At the transition-state theory on HSE06-D3(BJ)//r2SCAN+rVV10 level, the reaction OH* + benzotriazole → C6H4N3* + H2O on a-SiO2 with a surface OH coverage of 4.1 per nm² (1.45 nm² supercell, gas pressure 10 Pa) (remark: r2SCAN+rVV10 missed its lab check on sticking probabilities; one patch of a glass that a learned potential made; the slab has a lower form) shows a log10 of the net rate per site in s⁻¹, ignoring competing reactions (150 °C) of -3.7, a log10 of the net rate per site in s⁻¹, ignoring competing reactions (250 °C) of -1.1, a log10 of the net rate per site in s⁻¹, ignoring competing reactions (350 °C) of -1.1 and a log10 of the net rate per site in s⁻¹, ignoring competing reactions (450 °C) of -1.2. At the r2SCAN ΔSCF on r2SCAN+rVV10 geometries level, a surface Hf atom (bonded to 6 O, and to Br of the adsorbate; 1.5 Å below the adsorbate-free surface's top heavy atom) beside the adsorbed product of the step O-HfBr3* + H2O → O-HfBr2(OH)* + HBr (earlier: HfBr4 binds at O-H and loses Br as HBr) on hydroxylated (-111) face of monoclinic-phase HfO2 bearing 2.3 terminal and 2.3 bridging OH groups per square nanometer (adsorbate coverage of 0.76 per nm²) (remark: its lab check passed, but had no case like this; the product may have lower forms; less sure for a transition metal in a compound) shows a core-level Hf 4f7/2 binding-energy shift (relative to the substrate's own line) of 0.51 eV, an initial-state part of the Hf 4f7/2 shift (relative to the substrate's own line) of 0.50 eV and a final-state (screening) part of the Hf 4f7/2 shift (relative to the substrate's own line) of 0.01 eV. At the HISS + transition-state theory with a kT/h prefactor level, a regular Si-O bond near the interface of monoclinic HfO2(001) on amorphous SiO2 (0.6 Å into the amorphous SiO2 from interface 1, total charge 0, reaction: Si-O + H2 → Si-H + H-O) (remark: one path at one site in one model; the bonds that change differ from those named; may include a change elsewhere in the stack; more than one step, with one saddle converged; not checked against measurements) shows a log10 of the zero-point-corrected forward rate per second (at 125 °C) of -19.9, a log10 of the zero-point-corrected forward rate per second (at 400 °C) of -6.3, a log10 of the zero-point-corrected reverse rate per second (at 125 °C) of -3.7 and a log10 of the zero-point-corrected reverse rate per second (at 400 °C) of 3.3. At the HSE06 on r2SCAN geometries level, a Ga atom (bonded to 4 O; 3.55 Å from the defect) (the lower in coupling of 2 such) at an O vacancy holding two H (charge +2; as one H on metal and a hydroxyl; the missing O was bonded to 3 Ga; nearest metals Ga at 1.6 Å, Ga at 2.0 Å, Ga at 2.3 Å, Zn at 3.1 Å and Ga at 3.2 Å) in amorphous Ga-Zn-O with Ga:Zn = 2:1 (remark: such values missed their lab check; a learned potential made the glass) shows a quadrupole coupling C_Q of ⁷¹Ga of -21.5 MHz. According to harmonic transition-state theory on optB88-vdW//rev-vdW-DF2, the H-transfer step from adsorbed SiH2Cl to the Mo(111) surface, SiH2Cl* → SiHCl* + H* (remark: the same calculation in rev-vdW-DF2 missed its lab check on barriers; only an estimate, as no saddle converged; a reactant or product has no intact minimum; further bonds break past the saddle) has a log10 of the forward rate constant in s⁻¹ (200 °C) of 11.2, a log10 of the forward rate constant in s⁻¹ (300 °C) of 11.6 and a log10 of the forward rate constant in s⁻¹ (400 °C) of 11.9. According to r²SCAN, an O atom (bonded to 1 In and 2 Zn; 2.79 Å from the defect) at an O vacancy (charge 0; the missing O was bonded to 2 Ga and 1 Zn; nearest metals Ga at 2.1 Å, Ga at 2.4 Å, Zn at 2.6 Å, In at 3.6 Å and In at 3.6 Å) in reduced-density amorphous InGaZnO4 (ρ = 4.75 g cm⁻³) (remark: such values missed their lab check; a learned potential made the glass) has a quadrupole coupling C_Q of ¹⁷O of 5.06 MHz and a field-gradient asymmetry η of 0.29. According to r2SCAN ΔSCF on r2SCAN+rVV10 geometries, a C atom (in C2H6Si; bonded to 3 H and Si) of the adsorbed product of the step SiMe3* → SiMe2* + Me* (earlier: SiMe3(NMe2) dissociates at its bond to NMe2) on Ru(0001) (clean surface) (adsorbate coverage of 0.99 per nm²) (remark: its lab check passed, but had no case like this; the product may have lower forms) has a core-level C 1s binding energy (from the Fermi level, calibrated to one measured line) of 283.90 eV. At the GGA-PBEsol level, Zn-doped, O-deficient anatase TiO2 (2 Zn_Ti + 2 V_O in 8 f.u.) (energetically most favorable arrangement found, stress-free cell (P21), referred to ideal anatase axes with a ≤ b, mechanically clamped single-domain response at 0 K) (remark: the same calculation in r2SCAN+rVV10 missed its lab check; the anatase cell is probably only metastable; the anatase cell is partly reconstructed) shows a lowest principal static permittivity of 15.3, a middle principal static permittivity of 20.7 and a highest principal static permittivity of 25.9. According to CCSD(T)//ωB97X-D3(BJ), the gas-phase abstraction SiH3I + H → SiH3 + HI (remark: the same calculation in ωB97M-V missed its lab check on activation energies; its basis overbinds saddles with such heavy atoms, so the barrier is probably too low) has an activation enthalpy at 298 K (from separated reactants, doublet path) of 21.3 kJ/mol. According to r2SCAN+rVV10, a cluster of 2 Ti atoms on the bare InP(110) surface (lowest-energy motif found, surface reactions not excluded) (remark: an atom lies within the surface; it reacts with the surface, and a lower structure may well be missing) has a shortest Ti-Ti distance within the cluster of 2.73 Å, a shortest distance to a surface P atom of 2.31 Å, a net Bader charge on the cluster of 2.66 e, a net Hirshfeld spin moment on the cluster of 0.0 μB and an adhesion energy against the free cluster frozen in this shape (positive if bound) of 7.49 eV. At the PBEsol on r2SCAN geometries level, Mo-site Ta in amorphous MoN (mean value over the sites sampled) (remark: not checked against measurements; a learned potential made the glass) shows a substitution energy (against bulk Ta and bulk Mo) of -1.05 eV. According to ωB97M-V//ωB97X-D3(BJ), the fragmentation of gaseous InF(NH2) into InF and NH2⁻ upon electron capture (remark: not checked against measurements) has a thermochemical threshold energy at 0 K of 0.15 eV.